Task: estimate the r2SCAN+rVV10 result for the etch step (*Si)3SiCl + NH3(g) → (*Si)3Si(NH2) + HCl(g) (NH3 replacing Cl) on Si(111), with one Cl on each top Si atom (1.15 nm² cell) (remark: this method missed its lab check on barriers).
Answer: activation barrier (from the adsorbed state) 0.93 eV, transition-state energy (relative to the separated reactants) 0.80 eV, reverse barrier (from the adsorbed products) 0.68 eV and overall barrier (largest rise from any state to a later one, desorption included) 0.93 eV